An O atom (bonded to 2 In and 1 Ga; to 2 In, 1 Ga and 1 Zn without the defect; 2.76 Å from the defect) at an O vacancy (charge 0; the missing O was bonded to 3 In and 1 Ga; nearest metals Ga at 1.8 Å, In at 2.0 Å, In at 2.4 Å, In at 2.5 Å and Ga at 3.5 Å) in amorphous In-Ga-Zn-O (In:Ga:Zn = 2:1:2) was studied in HSE06 on r2SCAN geometries (remark: such values missed their lab check; a learned potential made the glass), where its ¹⁷O quadrupole coupling constant (C_Q) equals 3.63 MHz.
An O atom (bonded to 2 In and 2 Ga; 3.24 Å from the defect) at interstitial H (charge -1; as a hydroxyl; nearest metals In at 2.8 Å, In at 2.8 Å, In at 2.9 Å, In at 3.0 Å and In at 3.1 Å) in amorphous In-Ga-Zn oxide (In:Ga:Zn = 2:1:1) was studied in HSE06 on r2SCAN geometries (remark: such values missed their lab check; a learned potential made the glass; it may ionize in a larger cell; metals trap two of the electrons, and in HSE06 such forms are almost never as stable as charge +1; includes a lasting rearrangement of the glass), where its ¹⁷O quadrupole coupling constant (C_Q) equals 4.37 MHz.
Within r²SCAN, an O atom (of a hydroxyl; neighbours Zn at 2.15 Å (which has 5 O), Zn at 2.20 Å (5 O), In at 2.25 Å (5 O), In at 2.61 Å (6 O); H at 0.998 Å; 1.0 Å from the defect) at interstitial H (charge -1; as a hydroxyl; nearest metals Zn at 2.3 Å, Zn at 2.3 Å, Zn at 2.5 Å, In at 2.6 Å and Ga at 2.7 Å) in amorphous In-Ga-Zn-O (In:Ga:Zn = 5:1:6) (remark: such values missed their lab check; a learned potential made the glass; it may ionize in a larger cell; metals trap two of the electrons, and in HSE06 such forms are almost never as stable as charge +1; includes a lasting rearrangement of the glass) is found to have a ¹⁷O quadrupole coupling constant (C_Q) of -4.01 MHz and an asymmetry η_Q of the quadrupole coupling tensor of 0.62.
An O atom (bonded to 2 In and 2 Zn; 2.62 Å from the defect) at an O vacancy (charge 0; the missing O was bonded to 2 In and 1 Ga; nearest metals Ga at 1.4 Å, In at 1.7 Å, In at 2.3 Å, Ga at 3.3 Å and Zn at 3.8 Å) in amorphous InGaZnO4 of low density (4.75 g/cm³) was studied in HSE06 on r2SCAN geometries (remark: such values missed their lab check; a learned potential made the glass; the sign means little, as η is near 1), where its ¹⁷O quadrupole coupling constant (C_Q) equals -3.12 MHz.
Within LAK on r2SCAN geometries, an O atom (bonded to 1 In and 2 Ga at 1.82 to 2.19 Å) in In-Ga-O in the amorphous phase (In:Ga at. ratio 1:1) (defect-free, melt-quenched sample 2) (remark: such values missed their lab check; a learned potential made the glass) is found to have a ¹⁷O quadrupole coupling constant (C_Q) of 4.61 MHz.
An O atom (bonded to 1 In and 2 Zn at 1.87 to 2.10 Å) in In-Zn-O in the amorphous phase (In:Zn at. ratio 1:1) (defect-free, melt-quenched sample 4) was studied in LAK on r2SCAN geometries (remark: such values missed their lab check; a learned potential made the glass), where its ¹⁷O quadrupole coupling constant (C_Q) equals 3.86 MHz.
Within HSE06 on r2SCAN geometries, an O atom (bonded to 1 In and 3 Zn; 3.83 Å from the defect) at an O vacancy (charge 0; the missing O was bonded to 2 In and 1 Ga; nearest metals In at 2.0 Å, In at 2.4 Å, Ga at 2.6 Å, Zn at 3.1 Å and In at 3.8 Å) in amorphous In-Ga-Zn-O (In:Ga:Zn = 1:1:2) (remark: such values missed their lab check; a learned potential made the glass) is found to have a ¹⁷O quadrupole coupling constant (C_Q) of -1.54 MHz.
An O atom (bonded to 1 In, 1 Ga and 1 Zn; to 1 In and 2 Ga without the defect; 1.71 Å from the defect) at interstitial H (charge +1; as a hydroxyl; nearest metals Ga at 2.4 Å, In at 2.6 Å, In at 2.9 Å, Zn at 3.0 Å and Ga at 3.1 Å) in amorphous In-Ga-Zn oxide (In:Ga:Zn = 2:3:1) was studied in LAK on r2SCAN geometries (remark: such values missed their lab check; a learned potential made the glass; includes a lasting rearrangement of the glass), where its ¹⁷O quadrupole coupling constant (C_Q) equals 3.15 MHz.
Within r2SCAN with semicore states, an O atom (bonded to 2 Ga and 1 Zn at 1.79 to 1.96 Å) in amorphous In-Ga-Zn-O (In:Ga:Zn = 1:2:1) (defect-free, melt-quenched sample 4) (remark: such values missed their lab check; a learned potential made the glass) is found to have a ¹⁷O quadrupole coupling constant (C_Q) of 4.74 MHz.
Within LAK on r2SCAN geometries, an O atom (bonded to 1 Ga and 2 Zn; to 1 Ga and 3 Zn without the defect; 1.74 Å from the defect) at an O vacancy holding two H (charge +2; as one H on metal and a hydroxyl; the missing O was bonded to 2 Ga and 2 Zn; nearest metals Ga at 1.8 Å, Zn at 2.2 Å, Ga at 2.3 Å, Zn at 2.5 Å and Ga at 3.2 Å) in Ga-Zn-O in the amorphous phase (Ga:Zn at. ratio 5:1) (remark: such values missed their lab check; a learned potential made the glass; the sign means little, as η is near 1) is found to have a ¹⁷O quadrupole coupling constant (C_Q) of -2.71 MHz.
An O atom (bonded to 1 In and 2 Ga at 1.84 to 2.24 Å) in amorphous In-Ga-Zn-O (In:Ga:Zn = 2:2:1) (defect-free, melt-quenched sample 8) was studied in LAK on r2SCAN geometries (remark: such values missed their lab check; a learned potential made the glass), where its ¹⁷O quadrupole coupling constant (C_Q) equals -4.40 MHz.
An O atom (of a hydroxyl; neighbours In at 2.17 Å (which has 5 O), In at 2.32 Å (6 O), In at 2.37 Å (6 O); H at 0.978 Å; 0.98 Å from the defect) at interstitial H (charge -1; as a hydroxyl; nearest metals In at 2.6 Å, In at 2.7 Å, In at 2.8 Å, In at 2.9 Å and In at 3.1 Å) in In-Ga-O in the amorphous phase (In:Ga at. ratio 3:1) was studied in r²SCAN (remark: such values missed their lab check; a learned potential made the glass; it may ionize in a larger cell; metals trap two of the electrons, and in HSE06 such forms are almost never as stable as charge +1), where its ¹⁷O quadrupole coupling constant (C_Q) equals -4.90 MHz and its asymmetry η_Q of the quadrupole coupling tensor equals 0.30.
An O atom (bonded to 2 In and 1 Ga; 2.83 Å from the defect) at an O vacancy (charge 0; the missing O was bonded to 3 Ga; nearest metals Ga at 1.5 Å, Ga at 1.6 Å, Ga at 2.2 Å, Ga at 3.5 Å and Ga at 3.9 Å) in In-Ga-O in the amorphous phase (In:Ga at. ratio 1:5) was studied in HSE06 on r2SCAN geometries (remark: such values missed their lab check; a learned potential made the glass), where its ¹⁷O quadrupole coupling constant (C_Q) equals 5.91 MHz.
An O atom (bonded to 1 Ga and 2 Zn; 2.83 Å from the defect) at an O vacancy holding two H (charge 0; as two H on metals; the missing O was bonded to 1 In and 3 Zn; nearest metals Zn at 1.9 Å, Zn at 2.1 Å, Zn at 2.3 Å, In at 2.6 Å and Zn at 3.1 Å) in amorphous In-Ga-Zn oxide (In:Ga:Zn = 1:1:4) was studied in LAK on r2SCAN geometries (remark: such values missed their lab check; a learned potential made the glass), where its ¹⁷O quadrupole coupling constant (C_Q) equals 3.68 MHz.
Within LAK on r2SCAN geometries, an O atom (bonded to 1 Ga and 2 Zn; 1.70 Å from the defect) at interstitial H (charge +1; as a hydroxyl; nearest metals Ga at 2.4 Å, Zn at 2.5 Å, Zn at 2.5 Å, Zn at 2.6 Å and Zn at 2.8 Å) in Ga-Zn-O in the amorphous phase (Ga:Zn at. ratio 1:2) (remark: such values missed their lab check; a learned potential made the glass; includes a lasting rearrangement of the glass) is found to have a ¹⁷O quadrupole coupling constant (C_Q) of 3.52 MHz.
An O atom (bonded to 1 In and 2 Zn; 3.26 Å from the defect) at an O vacancy (charge 0; the missing O was bonded to 1 In and 3 Zn; nearest metals Zn at 1.7 Å, Zn at 1.9 Å, In at 2.2 Å, Zn at 2.4 Å and Zn at 3.1 Å) in In-Zn-O in the amorphous phase (In:Zn at. ratio 1:3) was studied in HSE06 on r2SCAN geometries (remark: such values missed their lab check; a learned potential made the glass; it may ionize in a larger cell), where its ¹⁷O quadrupole coupling constant (C_Q) equals 3.72 MHz.